Simulation summary

| compound | symmetry | system | theory | result |
|---|---|---|---|---|
| Mg2VBr6 | P-31m | - | GGA-PBEsol | energy of formation -1.3 eV per atom |
| YIn2N3 | No. 71 | (010) slab, 4.8 Å thick film | PBE0@PBE | calculated smallest direct gap 2.026 eV |